Calculations on Y6Bi3As2Te (C2/m) with r²SCAN+rVV10 yield a shear modulus μ of 44.2 GPa, an E of 109 GPa, a Poisson's ratio (μ) of 0.24, a mass per unit volume of 7.00 g/cm3, an inverse volume compressibility of 68.8 GPa and a universal elastic anisotropy (A$_U$) of 0.86.
Calculations on K$_2$MgWO$_2$(PO$_4$)$_2$ (No. 92) with r²SCAN shifted to the HSE06 gap yield a photon energy at which the direct absorption coefficient reaches 1 μm⁻¹ of 4.95 eV, a computed excess of the optical onset over the energy gap of 0.00 eV, a photon energy at which the direct absorption coefficient reaches 10 μm⁻¹ of 5.32 eV, an α$_{direct}$ at λ = 589 nm of 0.00 per μm and a photovoltaic efficiency limit of a 0.5 μm film from direct optical transitions of 0.0 %.
With r²SCAN shifted to the HSE06 gap, we obtain for Gd2Ru2O7 (Fd-3m) an α$_{direct}$ at λ = 589 nm of 11 per μm and a photovoltaic efficiency limit of a 0.5 μm film from direct optical transitions of 21.4 %.
Calculations on CaRhGe (No. 129) with r2SCAN yield a L* value of 76, a CIE 1976 a* coordinate of -7, a b* of 11 and a CIELAB chroma C* of 13.
With HSE06, we obtain for FrAuUSe$_3$ (No. 63) a computed E$_g$^dir of 2.11 eV.
Calculations on K$_2$Mn$_3$O$_7$ (No. 2) with r²SCAN+U yield a formation energy from the elements of -1.94 eV/atom.
Calculations on W$_2$B$_3$ (No. 44) with r2SCAN yield a formation energy from the elements of -0.30 eV/atom.
With r²SCAN+U, we obtain for Li$_6$MnBr$_8$ (No. 225) an energy above hull (E$_{hull}$) of 5 meV/atom and a mass per unit volume of 3.68 g/cm3.
With r2SCAN, we obtain for Rb2CuAgH4 (Fddd) an electron effective mass along the a axis of 0.27 m_e, an effective mass of electrons along the crystallographic b axis of 0.49 m_e and a m$_e$*[001] of 0.61 m_e.
With r2SCAN, we obtain for Zr$_2$TiIr$_2$ (No. 71) a plasma energy of 3.74 eV, a square root of the mean-square Fermi velocity of 3.26 ×10⁵ m/s, a product of electrical resistivity ρ and carrier mean free path λ of 12.3 ×10⁻¹⁶ Ω m², a lowest plasma frequency ω$_p$ of 3.68 eV, a maximum plasma energy ħω_p of 3.84 eV and a figure of merit ρλ along the optimal transport axis of 11.7 ×10⁻¹⁶ Ω m².
With r2SCAN, we obtain for PuRu$_2$ (No. 227) a magnetic moment per atom of 1.12 μ_B/atom.
With r2SCAN, we obtain for TiTaNb2 (P4/mmm) a cell volume per atom of 17.8 Å^3/atom.